First-principles data

| compound | space group | system | theory | remark | result |
|---|---|---|---|---|---|
| am-Ga₂O₃ | - | Ga atom (bonded to 5 O; 3.68 Å from the defect) at interstitial H (charge -1; as H on metal; nearest metals Ga at 1.6 Å, Ga at 2.0 Å, Ga at 2.7 Å, Ga at 2.9 Å and Ga at 2.9 Å) | HSE06 on r2SCAN geometries | such values missed their lab check; a learned potential made the glass; usually not the lowest form at this charge | ⁷¹Ga QCC (C_Q) 5.5 MHz |
| quartz-type germanium dioxide | - | Al_Ge-Al_Ge, in its lowest form at each charge | HSE | the pair may not be bound; not checked against measurements | relaxation volume at charge -2, Fermi level at the top of the valence band 6.6 Å3; relaxation volume at charge -2, Fermi level at the bottom of the conduction band -11.4 Å3; biaxial strain coefficient of the formation energy ((001) plane, tensile strain positive) in charge state -2, Fermi energy at the valence-band maximum -47 meV/%; lowest slope of formation energy vs. tensile strain among defect orientations, uniaxial stress along [100], charge -2, Fermi level at the valence band maximum -22 meV/%; strain coefficient of the formation energy (tension positive) for uniaxial loading along [100] with free lateral relaxation, most positive over orientations, charge -2, Fermi level at EV -14 meV/% |
| c-silicon | - | Au_Si-N_Si, in its lowest form at each charge | r²SCAN | - | lowest eigenvalue of the elastic dipole tensor in charge state -1, with the Fermi level at the VBM (positive for lattice expansion) -18.0 eV; middle of the three eigenvalues of the elastic dipole P, charge state q = -1, Fermi level pinned at the VBM, P > 0 for expansion -9.5 eV; P_max(q = -1, EF = E_VBM), largest eigenvalue of the elastic dipole tensor (positive = expansion) -4.8 eV |
| Al₃Pd₂ | P3̄m1, no. 164 | freestanding (112̄0) thin film (t = 0.42 nm), 2 atomic layers, 300 K, current along [0001] | r²SCAN | not checked against measurements | ballistic Landauer conductance per width 5.41 G₀/nm; ballistic conductance per unit area 0.993 ×10¹⁵ S/m²; ballistic conductance per area normalized to the bulk value 2.29; conductivity normalised by its bulk value at the same constant τ 1.47 |
| 4H-silicon carbide | - | C_Si-Ga_Si, 4H polytype, charge -1, on the Si site with 4 C at 1.89 to 1.90 Å and the Si site with 4 C at 1.88 to 1.89 Å, atom: Ga with 4 C at 1.98 to 2.03 Å, part of the defect | PBEsol ΔSCF on r2SCAN geometries | such values missed their lab check, which had only other elements | Ga 2p binding energy minus that of gallium substituting for silicon in charge state -1 -0.03 eV |
| o-hafnium oxide | Pca2₁, no. 29 | Ti_Hf-Hᵢ, charge -2, C1 symmetry, local vibrational mode: the 3rd highest of 3 | r²SCAN | - | harmonic frequency 1113 cm-1; ω_harm (defect H → D) 843 cm-1 |
| a single Rh adatom at a B step (with a triangular microfacet), with In in every second site of its edge, of Rh(111) | - | - | transition-state theory on RPBE with PBEsol's prefactor | the same calculation in r2SCAN+rVV10 missed its lab check on barriers; the adatom is metastable, as it's lower once it enters or rearranges the surface; the added element's arrangement is assumed; the prefactor is assumed, and may be tenfold off | push-out rate per path for descending the step at 25 °C 1e+09 s⁻¹; push-out rate per path for descending the step at 100 °C 4.7e+09 s⁻¹; push-out rate per path for descending the step at 250 °C 2.7e+10 s⁻¹; push-out rate per path for descending the step at 400 °C 7.2e+10 s⁻¹ |
| β-Si₃N₄(101̄0) (bare starting surface) after loss of 0.8 N/nm² and uptake of 3 Br per N lost | - | 1.32 nm² cell | r2SCAN+rVV10 | a rebuilt layer, which a real surface needn't reach | pre-modification mean Bader charge of surface Si that becomes bonded to 1 added Br 3.11 e; mean QTAIM (Bader) atomic charge of surface Si in the modified surface, 1 added Br attached 3.12 e; dbb(Si–N), mean over intact back bonds, before modification, surface Si bonded to 1 added Br 1.688 Å; mean Si–N back-bond length after modification, intact back bonds of surface Si bonded to 1 added Br 1.734 Å |
| gaseous ZnMe(NiPr2) | - | name: (diisopropylamido)(methyl)zinc | G0W0@ωB97X-D3(BJ)//ωB97X-D3(BJ) | not checked against measurements | ionization energy of occupied level 14, counted from the highest, degenerate levels grouped 15.5 eV; ionization energy of occupied level 15, counted from the highest, degenerate levels grouped 15.9 eV; ionization energy of occupied level 16, counted from the highest, degenerate levels grouped 16.4 eV; ionization energy of occupied level 17, counted from the highest, degenerate levels grouped 16.4 eV; ionization energy of occupied level 18, counted from the highest, degenerate levels grouped 16.7 eV; ionization energy of occupied level 19, counted from the highest, degenerate levels grouped 18.3 eV |
| Ca-doped wurtzite ZnO with Ca on 8.33% of cation sites | - | (0001) film at +2% biaxial strain, one quasi-random Zn44Ca4O48 cell, uniform polarization reversal through the layered hexagonal structure | LDA | not checked against measurements | transition-state energy for polarization switching, relative to the initial polar state 142.4 meV per formula unit; E_reversed − E_initial (dopants fixed in place) -0.1 meV per formula unit; c-axis spontaneous polarization, half the polarization change on switching 74.0 μC cm⁻² |
| 2H-molybdenum disulfide | P6₃/mmc, no. 194 | N_S-Ti_Mo, 2H polytype, at the measured lattice, charge -1, Cs symmetry | HSE | - | N-Ti bond distance at the defect site 1.955 Å |
| gaseous Cr(C6H6)⁻ | - | sextet, in loosely held pieces, anion of: (benzene)chromium | ωB97M-V//ωB97X-D3(BJ) | the quartet is spin-contaminated, so the true gap may differ much | electronic energy difference E(quartet) − E(sextet) 0.69 eV |
| prereaction complex for gas-phase formation of WO(NH₂)₃F and HF from WO(NH₂)₂F₂ and NH₃ by protonolysis | - | singlet | PW6B95-D3(BJ)//ωB97X-D3(BJ) | not checked against measurements | relative enthalpy ΔH at 298 K (isolated reactants taken as zero) -69.4 kJ mol⁻¹ |
| monoclinic zirconia | P2₁/c, no. 14 | Mg_Zr-Nb_Zr, charge -2, spin 1/2, about C1 symmetry, nucleus: O with 1 Nb at 2.01 Å and 2 Zr at 2.09 to 2.14 Å, 2.01 Å from the atom with the most spin | r2SCAN on HSE06 geometries | - | net spin within the atom's Voronoi cell 0.026 electrons |
| non-crystalline Al₂O₃ bearing 7.2 fluorine atoms per nm² | - | etch step HCl(g) → Cl (on 1 Al) + H (on 1 O), with the surface's O-Al and O-Al parted (HCl splitting its H-Cl bond, starting over Al and O), 1.11 nm² cell | r2SCAN+rVV10 | not checked against measurements; a lower path may exist; a surface atom is also pulled from its site; one patch of a glass that a learned potential made; the surface is metastable, as it has a lower form | ΔE‡ relative to the adsorbed reactants 0.40 eV; barrier height relative to the separated reactants -0.28 eV; Ea (reverse) 0.87 eV |
| VSi2 | P6222 | F migration by the interstitial mechanism | PBEsol on rescaled r2SCAN geometries | not checked against measurements; reaching this path from the most stable site may cost more | migration energy for three-dimensional diffusion excluding zero-point energy 0.54 eV; energy barrier to diffusion in 3D with zero-point vibrational energy from r2SCAN 0.52 eV |